Calculated properties

## Ca₂MgInO in P4/mmm
DFT-PBEsol results
remark: doubtful: the cell and its end members may not have kept one structure
energy of mixing ΔE_mix (reference states: Ca₃InO and Mg₃InO, both in space group Pm3̄m): -23.55 meV/atom

## CaMg2InO in P4/mmm
r2SCAN+D3(BJ) results
remark: doubtful: the cell and its end members may not have kept one structure
energy of mixing ΔE_mix (reference states: Ca₃InO and Mg₃InO, both in space group Pm3̄m): 21.47 meV/atom